Ta2Ni3Si (space group R-3m) by r²SCAN => site-projected magnetic moment of Ta 0.44 μ_B, site-projected magnetic moment of Ni 0.56 μ_B
orthorhombic PPd2 (space group Pnma, orthorhombic) by r²SCAN => average QTAIM atomic volume of Pd 15.1 Å3, average QTAIM atomic volume of P 13.6 Å3
orthorhombic Cs2GaLi3O4 (space group Ibam, orthorhombic) by r²SCAN => elastic tensor component C44 12.5 GPa, elastic tensor component C55 13.9 GPa, elastic tensor component C66 51.0 GPa
tetragonal Np3Rb4S10 (space group I4/mmm, tetragonal) by r2SCAN+rVV10 => theoretical SOC-corrected band gap 0.00 eV
trigonal I6Li2Th (space group P-31c, trigonal) by r2SCAN+rVV10 => modulus of the iodine nuclear quadrupole coupling e²Qq/h 96.3 MHz, highest zero-field quadrupole resonance frequency of the I nuclei 28.6 MHz
tetragonal AgGa12Sc3 (space group P4/mmm, tetragonal) by r²SCAN => mean Bader charge on scandium atoms 1.41 e, mean Bader charge on silver atoms -0.20 e, mean Bader charge on gallium atoms -0.34 e
monoclinic C8H18N4O6 (space group P21/c, monoclinic) by r2SCAN+rVV10 => theoretical energy band gap 3.4 eV
tetragonal As4Ir3La2Rh (space group P-4m2, tetragonal) by r²SCAN => heat of formation -0.9 eV/atom
orthorhombic Al9Ir3Sc2 (space group Cmcm, orthorhombic) by r²SCAN => CIELAB lightness L* 75, colour parameter a* 0.00, CIE b* 2, C* value in CIELAB color space 2
tetragonal ordered Zr2Sn0.5Ge0.5 (space group P4/mcc, tetragonal) by r²SCAN => absorption cross section per particle volume (C_abs/V) for a small sphere immersed in water, 400 to 700 nm 15 μm²/μm³, absorption cross section per particle volume (C_abs/V) for a small sphere immersed in water, 700 to 1350 nm 5.2 μm²/μm³
monoclinic ordered ZnSnAs1.5P0.5 (space group C2, monoclinic) by r2SCAN+rVV10 => elastic tensor component C46 0.0 GPa
rhombohedral B2Ce2Ir5 (space group R-3m, rhombohedral) by r²SCAN => CIELAB lightness L* 81, colour parameter a* 0.00, CIE b* 2, C* value in CIELAB color space 2